Calculated properties

compound  system  theory  remark  result
SiO2(101) (α-cristobalite, 4.9 single silanols/nm²)  reaction Si-O-H* + SiH3(NiPr2) → Si-O-SiH3* + HNiPr2 (next cycle's ligand exchange; following O-H* + SiCl4 → O-SiCl3* + HCl and then O-SiCl3* + H2O → O-SiCl2(OH)* + HCl and then O-SiCl2(OH)* + H2O → O-SiCl(OH)2* + HCl and then O-SiCl(OH)2* + H2O → O-Si(OH)3* + HCl; the grafted Si is bonded to one O of the surface), in-plane supercell area of 1.63 nm²  r2SCAN+rVV10  -  zero-point vibrational energy (ZPVE) correction to the adsorption energy prior to reaction 0.00 eV; zero-point vibrational energy (ZPVE) correction to the energy of reaction, from separated reactants to separated products 0.01 eV
Ge(100)-(2×1), with one H on each dimer atom  reaction Ge-H* + Ta(NMe2)5 → Ge-Ta(NMe2)4* + HNMe2 (ligand exchange on a hydrogen-ended surface), 1.28 nm² cell  r2SCAN+rVV10  -  ZPE contribution to the adsorption energy of the precursor state before reaction 0.01 eV; zero-point correction to ΔE_rxn, from the separated reactants to the separated products 0.10 eV
(110)-oriented CuCl surface  ligand transfer Cl* + Hdmae → dmae* + HCl (dmae = 2-dimethylaminoethoxide), which hands dmae to a top Cu atom (originally bonded to 3 Cl), surface area of 1.60 nm² per cell  r2SCAN+rVV10  other bonds change too; the whole slab distorted, so it may not be the real surface  zero-point energy contribution to the adsorption energy prior to reaction 0 eV
(110)-oriented InP with a clean surface  etch step PF3(g) → F (on 1 In) + PF2 (on 1 P) (PF3 breaking its P-F bond), surface area of 1.47 nm² per cell  r2SCAN+rVV10  -  zero-point energy contribution to the adsorption energy prior to reaction 0.03 eV; zero-point contribution to the reaction energy, referenced to the separated reactants and taken to the product -0.01 eV
fluorinated α-Al2O3(0001) with 10.2 F/nm²  ligand transfer F* + AlCl(CH3)2 → CH3* + AlFCl(CH3), which hands CH3 to a top Al atom (originally bonded to 2 O and 2 F; already with 1 CH3 in place of as many F), surface area of 1.37 nm² per cell  r2SCAN+rVV10  the starting surface has a lower form  zero-point energy contribution to the adsorption energy prior to reaction 0.05 eV
(0001) face of β-Si3N4 bearing 6.0 NH2 and 6.0 NH per 100 Å²  reaction N-SiH(NMe2)2* + NH2 → N-SiH(NMe2)(NMeCH2)* + NH3 (hydrogen abstraction by a radical; following N-H* + SiH(NMe2)3 → N-SiH(NMe2)2* + HNMe2; the grafted Si is bonded to one NH of the surface), in-plane supercell area of 1.50 nm²  r2SCAN+rVV10  no other adsorption site was searched  zero-point vibrational energy (ZPVE) correction to the adsorption energy prior to reaction 0.05 eV
clean wurtzite ZnO(10-10) surface  reaction Ta(NMe2)5 → Ta(NMe2)4* + NMe2* (dissociative adsorption), A = 1.34 nm² per surface cell  r2SCAN+rVV10  -  ZPE contribution to the adsorption energy of the precursor state before reaction -0.04 eV; ΔE_ZPE of the product state, referenced to the separated reactants -0.04 eV
non-crystalline AlOF  ligand transfer F* + Al(C2H5)3 → C2H5* + AlF(C2H5)2, which hands C2H5 to a top Al atom (originally bonded to 4 F and 2 O), surface area of 1.39 nm² per cell  r2SCAN+rVV10  one site of one small amorphous model; the starting site has a lower form  zero-point energy contribution to the adsorption energy prior to reaction 0.03 eV; change in zero-point energy from the separated reactants to the separated products 0.02 eV